Computed values

Crystal; Case; Method; Remark; Result
a-InGaZnO4 (cooling rate 3 K/ps); O atom (bonded to 1 In, 1 Ga and 1 Zn at 1.82 to 2.12 Å), sample 5, generated by quenching, no defect introduced; LAK on r²SCAN geometries; "such values missed their lab check; a learned potential made the glass"; ¹⁷O C_Q 3.45 MHz
In-Ga-Zn oxide (amorphous, 2:2:1 metal atomic ratio); "O atom (bonded to 3 In and 1 Zn; 3.46 Å from the defect) at interstitial H (charge -1; as a hydroxyl; nearest metals Zn at 2.3 Å, Zn at 2.4 Å, Ga at 2.7 Å, Zn at 2.7 Å and Ga at 2.7 Å)"; DFT (r2SCAN); "such values missed their lab check; a learned potential made the glass; the structure isn't a minimum in HSE06; metals trap two of the electrons, and in HSE06 such forms are almost never as stable as charge +1"; "¹⁷O C_Q -3.33 MHz; asymmetry ηQ of the quadrupole coupling tensor 0.84"
amorphous InGaO_x (In/Ga = 1/1); "O atom (bonded to 3 In and 1 Ga; 3.37 Å from the defect) at interstitial H (charge +1; as a hydroxyl; nearest metals Ga at 2.4 Å, In at 2.7 Å, Ga at 2.8 Å, In at 2.9 Å and In at 3.1 Å)"; DFT (r2SCAN); "such values missed their lab check; a learned potential made the glass; includes a lasting rearrangement of the glass"; "¹⁷O C_Q 1.79 MHz; asymmetry ηQ of the quadrupole coupling tensor 0.36"
amorphous Ga2O3; "O atom (bonded to 3 Ga; 3.53 Å from the defect) at interstitial H (charge -1; as a hydroxyl; nearest metals Ga at 2.0 Å, Ga at 2.5 Å, Ga at 2.5 Å, Ga at 3.1 Å and Ga at 3.7 Å)"; LAK on r²SCAN geometries; "such values missed their lab check; a learned potential made the glass; metals trap two of the electrons, and in HSE06 such forms are almost never as stable as charge +1"; ¹⁷O C_Q 4.16 MHz
In-Ga-Zn oxide (amorphous, 1:2:1 metal atomic ratio); "O atom (bonded to 3 Ga; 3.52 Å from the defect) at an O vacancy holding one H (charge +1; as H on metal; the missing O was bonded to 1 In, 2 Ga and 1 Zn; nearest metals Ga at 1.8 Å, Ga at 2.1 Å, In at 2.2 Å, Zn at 2.4 Å and Zn at 3.6 Å)"; LAK on r²SCAN geometries; "such values missed their lab check; a learned potential made the glass"; ¹⁷O C_Q 5.43 MHz
amorphous InZnO_x (In/Zn = 1/3); "O atom (bonded to 2 In and 2 Zn; 3.91 Å from the defect) at an O vacancy holding one H (charge -1; as H on metal; the missing O was bonded to 1 In and 3 Zn; nearest metals Zn at 1.5 Å, Zn at 1.7 Å, Zn at 1.8 Å, Zn at 2.6 Å and Zn at 2.9 Å)"; HSE06 on r²SCAN geometries; "such values missed their lab check; a learned potential made the glass; metals trap two of the electrons, and in HSE06 such forms are almost never as stable as charge +1; the sign means little, as η is near 1"; ¹⁷O C_Q -2.23 MHz
In-Ga-Zn oxide (amorphous, 3:1:2 metal atomic ratio); O atom (bonded to 3 In and 1 Zn at 1.94 to 2.24 Å), sample 6, generated by quenching, no defect introduced; LAK on r²SCAN geometries; "such values missed their lab check; a learned potential made the glass"; ¹⁷O C_Q 1.82 MHz
amorphous InZnO_x (In/Zn = 2/1); O atom (bonded to 2 In and 2 Zn at 2.03 to 2.17 Å), sample 2, generated by quenching, no defect introduced; HSE06 on r²SCAN geometries; "such values missed their lab check; a learned potential made the glass"; ¹⁷O C_Q -3.49 MHz
amorphous In-Ga-Zn oxide (In:Ga:Zn = 2:3:1); "O atom (bonded to 1 In and 2 Ga; 2.40 Å from the defect) at an O vacancy (charge 0; the missing O was bonded to 1 In and 2 Ga; nearest metals Ga at 1.5 Å, Ga at 1.5 Å, In at 2.3 Å, Ga at 2.7 Å and Ga at 3.5 Å)"; DFT (r2SCAN); "such values missed their lab check; a learned potential made the glass"; "¹⁷O C_Q 5.68 MHz; asymmetry ηQ of the quadrupole coupling tensor 0.34"
In-Ga-Zn oxide (amorphous, 1:3:2 metal atomic ratio); "O atom (bonded to 3 Ga; 2.78 Å from the defect) at an O vacancy holding one H (charge +1; as H on metal; the missing O was bonded to 2 Ga and 1 Zn; nearest metals Ga at 2.0 Å, Ga at 2.0 Å, Zn at 2.9 Å, Ga at 3.2 Å and Ga at 3.3 Å)"; DFT (r2SCAN); "such values missed their lab check; a learned potential made the glass"; "¹⁷O C_Q 6.03 MHz; asymmetry ηQ of the quadrupole coupling tensor 0.07"
In-Ga-Zn oxide (amorphous, 2:1:2 metal atomic ratio); "O atom (bonded to 3 In and 1 Zn; 3.04 Å from the defect) at an O vacancy (charge 0; the missing O was bonded to 3 In and 1 Ga; nearest metals Ga at 1.8 Å, In at 2.0 Å, In at 2.4 Å, In at 2.5 Å and Ga at 3.5 Å)"; DFT (r2SCAN); "such values missed their lab check; a learned potential made the glass"; "¹⁷O C_Q 3.13 MHz; asymmetry ηQ of the quadrupole coupling tensor 0.28"
amorphous In2O3; "O atom (bonded to 4 In; 3.00 Å from the defect) at interstitial H (charge +1; as a hydroxyl; nearest metals In at 2.9 Å, In at 2.9 Å, In at 2.9 Å, In at 3.1 Å and In at 3.1 Å)"; DFT (r2SCAN); "such values missed their lab check; a learned potential made the glass"; "¹⁷O C_Q 3.09 MHz; asymmetry ηQ of the quadrupole coupling tensor 0.32"
In-Ga-Zn oxide (amorphous, 5:1:3 metal atomic ratio); "O atom (bonded to 4 In; 3.03 Å from the defect) at interstitial H (charge -1; as a hydroxyl; nearest metals Ga at 2.4 Å, Ga at 2.6 Å, Zn at 2.6 Å, In at 2.7 Å and In at 2.8 Å)"; DFT (r2SCAN); "such values missed their lab check; a learned potential made the glass; it may ionize in a larger cell; metals trap two of the electrons, and in HSE06 such forms are almost never as stable as charge +1; includes a lasting rearrangement of the glass; the sign means little, as η is near 1"; "¹⁷O C_Q 1.46 MHz; asymmetry ηQ of the quadrupole coupling tensor 0.97"
In-Ga-Zn oxide (amorphous, 4:1:1 metal atomic ratio); "O atom (bonded to 1 In and 2 Ga; 3.38 Å from the defect) at interstitial H (charge -1; as a hydroxyl; nearest metals In at 2.6 Å, In at 2.6 Å, Zn at 2.7 Å, In at 2.8 Å and In at 2.8 Å)"; HSE06 on r²SCAN geometries; "such values missed their lab check; a learned potential made the glass; metals trap two of the electrons, and in HSE06 such forms are almost never as stable as charge +1"; ¹⁷O C_Q 5.33 MHz
In-Ga-Zn oxide (amorphous, 1:3:6 metal atomic ratio); "O atom (bonded to 1 In, 1 Ga and 2 Zn; 3.65 Å from the defect) at an O vacancy (charge 0; the missing O was bonded to 2 Ga and 1 Zn; nearest metals Ga at 1.3 Å, Ga at 1.3 Å, Zn at 3.0 Å, Zn at 3.0 Å and Zn at 3.5 Å)"; DFT (r2SCAN); "such values missed their lab check; a learned potential made the glass; includes a lasting rearrangement of the glass; the sign means little, as η is near 1"; "¹⁷O C_Q 2.20 MHz; asymmetry ηQ of the quadrupole coupling tensor 0.99"
In-Ga-Zn oxide (amorphous, 4:2:3 metal atomic ratio); "O atom (bonded to 1 In, 1 Ga and 2 Zn; 3.93 Å from the defect) at an O vacancy (charge +2; the missing O was bonded to 2 In, 1 Ga and 1 Zn; nearest metals Ga at 2.1 Å, In at 2.4 Å, In at 2.5 Å, Zn at 2.7 Å and In at 3.0 Å)"; LAK on r²SCAN geometries; "such values missed their lab check; a learned potential made the glass"; ¹⁷O C_Q 1.27 MHz
amorphous In-Ga-Zn oxide (In:Ga:Zn = 2:1:1); O atom (bonded to 2 In and 1 Ga at 1.81 to 2.13 Å), defect-free, quenched sample 5; HSE06 on r²SCAN geometries; "such values missed their lab check; a learned potential made the glass"; ¹⁷O C_Q 5.18 MHz
amorphous InGaO_x (In/Ga = 1/2); O atom (bonded to 1 In and 2 Ga at 1.85 to 2.23 Å), sample 1, generated by quenching, no defect introduced; HSE06 on r²SCAN geometries; "such values missed their lab check; a learned potential made the glass"; ¹⁷O C_Q -4.02 MHz
In-Ga-Zn oxide (amorphous, 1:1:4 metal atomic ratio); O atom (bonded to 1 In, 1 Ga and 2 Zn at 1.84 to 2.41 Å), sample 3, generated by quenching, no defect introduced; LAK on r²SCAN geometries; "such values missed their lab check; a learned potential made the glass"; ¹⁷O C_Q 1.42 MHz
amorphous GaZnO_x (Ga/Zn = 2/1); "O atom (bonded to 2 Ga and 1 Zn; to 3 Ga and 1 Zn without the defect; 3.86 Å from the defect) at interstitial H (charge +1; as a hydroxyl; nearest metals Zn at 2.3 Å, Ga at 2.4 Å, Zn at 2.6 Å, Zn at 2.8 Å and Ga at 3.1 Å)"; HSE06 on r²SCAN geometries; "such values missed their lab check; a learned potential made the glass"; ¹⁷O C_Q -3.57 MHz
amorphous In-Zn oxide (In:Zn = 1:1); "O atom (bonded to 1 In and 3 Zn; 3.26 Å from the defect) at interstitial H (charge +1; as a hydroxyl; nearest metals Zn at 2.4 Å, In at 2.5 Å, Zn at 2.6 Å, In at 2.7 Å and Zn at 2.7 Å)"; LAK on r²SCAN geometries; "such values missed their lab check; a learned potential made the glass; includes a lasting rearrangement of the glass"; ¹⁷O C_Q 1.84 MHz
In-Ga-Zn oxide (amorphous, 1:1:2 metal atomic ratio); "O atom (bonded to 1 In, 1 Ga and 2 Zn; 2.50 Å from the defect) at an O vacancy holding two H (charge 0; as two H on metals; the missing O was bonded to 1 In and 3 Zn; nearest metals Zn at 1.8 Å, In at 2.1 Å, Zn at 2.1 Å, Zn at 2.6 Å and Zn at 3.5 Å)"; HSE06 on r²SCAN geometries; "such values missed their lab check; a learned potential made the glass"; ¹⁷O C_Q 4.41 MHz
amorphous Ga-Zn oxide (Ga:Zn = 1:1); "O atom (bonded to 2 Ga and 2 Zn; to 2 Ga and 1 Zn without the defect; 2.82 Å from the defect) at an O vacancy (charge +2; the missing O was bonded to 1 Ga and 3 Zn; nearest metals Zn at 2.0 Å, Zn at 2.3 Å, Zn at 2.5 Å, Ga at 3.2 Å and Ga at 3.2 Å)"; LAK on r²SCAN geometries; "such values missed their lab check; a learned potential made the glass; includes a lasting rearrangement of the glass"; ¹⁷O C_Q -3.44 MHz
amorphous In-Ga-Zn oxide (In:Ga:Zn = 2:1:3); O atom (bonded to 2 In and 1 Ga at 1.82 to 2.15 Å), defect-free, quenched sample 1; HSE06 on r²SCAN geometries; "such values missed their lab check; a learned potential made the glass"; ¹⁷O C_Q 5.77 MHz
amorphous InZnO_x (In/Zn = 1/2); "O atom (bonded to 1 In and 3 Zn; 3.22 Å from the defect) at an O vacancy holding one H (charge +1; as H on metal; the missing O was bonded to 1 In and 2 Zn; nearest metals Zn at 1.9 Å, In at 2.0 Å, Zn at 2.0 Å, In at 3.2 Å and Zn at 3.3 Å)"; LAK on r²SCAN geometries; "such values missed their lab check; a learned potential made the glass"; ¹⁷O C_Q -1.85 MHz
In-Ga-Zn oxide (amorphous, 3:1:1 metal atomic ratio); "O atom (bonded to 4 In and 1 Zn; 3.00 Å from the defect) at an O vacancy (charge 0; the missing O was bonded to 2 In and 2 Zn; nearest metals In at 1.7 Å, Zn at 2.1 Å, In at 2.2 Å, Zn at 2.6 Å and Ga at 3.2 Å)"; LAK on r²SCAN geometries; "such values missed their lab check; a learned potential made the glass; the sign means little, as η is near 1"; ¹⁷O C_Q 1.99 MHz
amorphous InGaO_x (In/Ga = 3/1); "O atom (bonded to 4 In; 3.84 Å from the defect) at an O vacancy holding two H (charge +2; as one H on metal and a hydroxyl; the missing O was bonded to 3 In; nearest metals In at 1.8 Å, In at 2.2 Å, In at 2.3 Å, In at 3.7 Å and In at 3.7 Å)"; LAK on r²SCAN geometries; "such values missed their lab check; a learned potential made the glass"; ¹⁷O C_Q 3.62 MHz